First-principles data

MnGeP2 [I-42d] / HSE06+D3 (remark: D3 may have made this false) / cell length a 5.570 angstrom / c-axis length 10.436 angstrom
xenotime YPO4 [I41/amd] / MS2 / cell length a 6.905 angstrom / c-axis length 6.012 angstrom; vs observed: a = 6.88, c = 6.03 Å (xenotime, natural mineral)